Computed values

Within CAM-B3LYP, KBaAs [F4̄3m] (in the KBaSb lattice) is found to have a Poisson's ratio from the Hill-averaged bulk and shear moduli of 0.203, a longitudinal acoustic velocity (polycrystalline average) of 2.821 km s⁻¹, a vt (polycrystal) of 1.723 km s⁻¹ and a Debye temperature from elastic wave velocities of 156.9 K.

ordered PbS₀.₄Se₀.₂Te₀.₄ [I4mm] was studied in DFT (PBEsol), where its volume equals 30 A^3/atom.

Within MACE-MPA-0 (machine-learned potential), Na₃Ag₃As₂ [R3̄m] is found to have a bulk modulus B of 31 GPa.

B₅P₃As₂ [C2] was studied in PET-MAD-S 1.6 (machine-learned potential), where its shear modulus (VRH average) equals 141.8 GPa, its Hill-averaged Young's modulus equals 325.8 GPa, its Poisson's ratio from the Hill-averaged bulk and shear moduli equals 0.149, its Vickers hardness (empirical model) equals 21.41 GPa, its longitudinal acoustic velocity (polycrystalline average) equals 9.307 km s⁻¹ and its vt (polycrystal) equals 5.979 km s⁻¹.

Pd3O8 [R-3] was studied in vdW-DF2, where its mean density of states in a window of roughly ±0.4 eV centred on EF equals 0.514 states/eV per atom.

Within hybrid DFT (HSE06), Ca₃PbSn₂O₉ [P3̄m1] is found to have an enthalpy of formation of -1.9 eV atom⁻¹.

PtRhNi [P3m1] was studied in DFT (PBEsol), where its volume equals 13 A^3/atom.

Cu2MoI6 [R-3] was studied in hybrid DFT (HSE06), where its largest atomic spin magnetic moment equals 2.181 μB.

ZrPtSe₃Te [Cm] (pressurized to 1 GPa) was studied in rev-vdW-DF2, where its mean density of states in a window of roughly ±0.2 eV centred on EF equals 0.279 states/eV per atom.

Pd₈Sn₂Bi [C2/m] (uniaxial strain ε = -0.8% along [100]) was studied in DFT (PBEsol), where its volume equals 17 A^3/atom.

Mg₂SnBeSe₄ [C2/m] was studied in PET-OMat-S+D3(BJ) (machine-learned potential), where its enthalpy of formation equals -0.7 eV atom⁻¹.

Within PET-OMat-S (machine-learned potential), Mg₄RhPdGe₂ [P6̄m2] is found to have a bulk modulus B of 82 GPa.

Within r2SCAN+rVV10, ZrTa₂Se₄Te₂ [P3m1] is found to have an enthalpy of formation of -0.9 eV atom⁻¹.

Au₂Si [Fm3̄m] was studied in SCAN, where its mean density of states in a window of roughly ±0.2 eV centred on EF equals 0.334 states/eV per atom and its average band velocity magnitude at EF equals 12.46 10⁵ m/s.

diplatinum silicide (Pt₂Si) [I4/mmm] (uniaxial strain ε = -1% along [110]) was studied in rMS-RPBEl, where its mean density of states in a window of roughly ±0.2 eV centred on EF equals 0.241 states/eV per atom, its average band velocity magnitude at EF equals 10.78 10⁵ m/s, its elastic strain energy equals 1.805 meV per atom and its stress along the uniaxial loading direction (positive for tension) equals -3.803 GPa.

Co₅NiCu [I4mm] was studied in AM05, where its magnetic moment per atom equals 1.2 μB per atom.